Q: What does r2SCAN meta-GGA give for WMo2Al intermetallic (P42/mmc)?
A: The N(E) within ~0.4 eV of EF is 0.408 states/eV per atom.

Q: What does DFT (PBEsol) give for W2Ir3Co3 intermetallic (Amm2)?
A: The N(E) within ~0.4 eV of EF is 0.723 states/eV per atom, the electron spin polarization in an energy window around EF is -0.33 % and the maximum local spin moment is 0.500 Bohr magnetons.

Q: What does DFT (PBEsol) give for a Sb atom occupying a Ge lattice site in Sc4Ge2O (I4/mmm) (1 in 10)?
A: The N(E) within ~0.4 eV of EF is 0.776 states/eV per atom.

Q: What does r2SCAN+SOC give for a Ti atom occupying a Zr lattice site (14-fold site) in zirconium aluminum nitride (Zr3AlN) (Cmcm) (1 in 18)?
A: The N(E) within ~0.4 eV of EF is 0.566 states/eV per atom.

Task: estimate the DFT (PBEsol) result for Ti4V2C3N3 (P4mm).
Answer: N(E) within ~0.4 eV of EF 0.416 states/eV per atom

Q: What does AM05 give for hafnium zirconium sulfide (Hf4Zr2S3) (P-1)?
A: The N(E) within ~0.4 eV of EF is 0.372 states/eV per atom.

Task: estimate the r2SCAN meta-GGA result for a Na atom occupying a Zr lattice site in ZrSi2 (zirconium disilicide) (C2/c) (1 in 10).
Answer: N(E) within ~0.4 eV of EF 0.205 states/eV per atom

Task: estimate the HSE06 hybrid DFT result for PdNiCu intermetallic (I4mm).
Answer: N(E) within ~0.4 eV of EF 0.417 states/eV per atom, electron spin polarization in an energy window around EF -39.38 % and maximum local spin moment 1.205 Bohr magnetons

Task: estimate the HSE06 hybrid DFT result for a Zn atom occupying an Al lattice site in indium aluminum antimonide (In2AlSb3) (Cmc21) (1 in 4).
Answer: N(E) within ~0.4 eV of EF 0.261 states/eV per atom

Task: estimate the DFT (PBEsol) result for a H atom occupying an O lattice site (next to 2 Cu) in Sr2CuO3 (distrontium cuprate) (Immm) (16.7% H).
Answer: N(E) within ~0.4 eV of EF 0.180 states/eV per atom

Q: What does optPBE-vdW give for VCrPt6 (P4/mmm)?
A: The N(E) within ~0.4 eV of EF is 0.991 states/eV per atom, the electron spin polarization in an energy window around EF is 54.78 % and the maximum local spin moment is 2.939 Bohr magnetons.

Task: estimate the DFT (PBEsol) result for a neutral Cu-site vacancy (site 1 of 2) in NbCu2 intermetallic (P63/mmc) (36-atom cell).
Answer: N(E) within ~0.4 eV of EF 1.092 states/eV per atom

Q: What does DFT-LDA give for Zr2Sn3S5Se5 (Cm)?
A: The N(E) within ~0.4 eV of EF is 0.237 states/eV per atom.

Task: estimate the r2SCAN meta-GGA result for a neutral Pd vacancy in SrPd4Ag (F-43m) (24-atom cell).
Answer: N(E) within ~0.4 eV of EF 0.617 states/eV per atom

Q: What does DFT (PBEsol) give for a Ba atom occupying a La lattice site in Mg10LaPd2 intermetallic (Fmmm) (1 in 4)?
A: The N(E) within ~0.4 eV of EF is 0.518 states/eV per atom.

Task: estimate the HISS result for Pd3Nb6S16Br2 (P1) (middle pair).
Answer: N(E) within ~0.4 eV of EF 0.158 states/eV per atom

Q: What does HSE06 hybrid DFT give for Sc2SnAs (R-3m)?
A: The N(E) within ~0.4 eV of EF is 0.294 states/eV per atom.

Task: estimate the DFT (PBEsol) result for nickel titanium germanide (Ni6TiGe4) (P-6m2).
Answer: N(E) within ~0.4 eV of EF 0.591 states/eV per atom

Q: What does HSE06+D3(BJ) give for Sc substituting for Hf in HfSn3S7Te (P3m1) (1 in 4)?
A: The N(E) within ~0.4 eV of EF is 0.110 states/eV per atom.

Task: estimate the DFT (PBEsol) result for Nb substituting for Ir in CrIr3 (Pm-3m) (1 in 24).
Answer: N(E) within ~0.4 eV of EF 0.801 states/eV per atom, electron spin polarization in an energy window around EF 30.85 %, total spin magnetic moment of the cell 9.326 Bohr magnetons and maximum local spin moment 1.619 Bohr magnetons

Task: estimate the r2SCAN meta-GGA result for Rh3Co4 intermetallic (Imm2).
Answer: N(E) within ~0.4 eV of EF 0.954 states/eV per atom, electron spin polarization in an energy window around EF -45.33 % and maximum local spin moment 2.225 Bohr magnetons

Q: What does HSE06 hybrid DFT give for a neutral Al-on-Hf antisite in Hf2NbAl intermetallic (P4/mmm) (32-atom cell)?
A: The N(E) within ~0.4 eV of EF is 0.657 states/eV per atom.

Q: What does DFT (PBEsol) give for In5AlAs3Sb3 (Amm2)?
A: The N(E) within ~0.4 eV of EF is 0.359 states/eV per atom.

Task: estimate the DFT-LDA result for a Bi atom occupying a Ni lattice site (site 1 of 2) in barium nickel oxide (BaNi4O8) (R-3m) (25% Bi).
Answer: N(E) within ~0.4 eV of EF 0.341 states/eV per atom, electron spin polarization in an energy window around EF 46.86 %, total spin magnetic moment of the cell 3 Bohr magnetons and maximum local spin moment 0.675 Bohr magnetons

Q: What does r2SCAN+rVV10 give for a neutral Zr-on-Ni antisite (7-fold site) in zirconium nickel germanide (ZrNi3Ge2) (P63/mmc) (36-atom cell)?
A: The N(E) within ~0.4 eV of EF is 0.541 states/eV per atom.

Q: What does r2SCAN+SOC give for Ta3W2 intermetallic (I4/mmm)?
A: The N(E) within ~0.4 eV of EF is 0.903 states/eV per atom.

Q: What does r2SCAN meta-GGA give for a neutral Pt-on-Au antisite in PtAu intermetallic (P4/nmm) (36-atom cell)?
A: The N(E) within ~0.4 eV of EF is 0.851 states/eV per atom.

Task: estimate the r2SCAN meta-GGA result for Si substituting for Al (next to 6 Al, 2 Mo, 2 Rh and 2 W) in WMoRhAl5 (P4/mmm) (1 in 20).
Answer: N(E) within ~0.4 eV of EF 0.595 states/eV per atom

Q: What does vdW-DF-cx give for Fe substituting for Nb in 2H-NbSe2 (P63/mmc) (1 in 8)?
A: The N(E) within ~0.4 eV of EF is 0.562 states/eV per atom, the total spin magnetic moment of the cell is 0.002 Bohr magnetons and the maximum local spin moment is 0.001 Bohr magnetons.

Task: estimate the HSE06 hybrid DFT result for a Se atom occupying a Te lattice site in ordered YTe0.5S0.5 (R3m) (1 in 13) (remark: doubtful: the average over energy may be far from the value at the Fermi level itself, and can even change the other way).
Answer: N(E) within ~0.4 eV of EF 0.239 states/eV per atom

Q: What does rVV10 give for Fe2Te (P-3m1) (remark: doubtful: it relaxed to a cell whose proportions differ from the given one's by over 8%)?
A: The N(E) within ~0.4 eV of EF is 0.937 states/eV per atom, the electron spin polarization in an energy window around EF is -21.61 % and the maximum local spin moment is 2.214 Bohr magnetons.

Q: What does r2SCAN meta-GGA give for Pd2Cu2Sn intermetallic (C2/m)?
A: The N(E) within ~0.4 eV of EF is 0.379 states/eV per atom.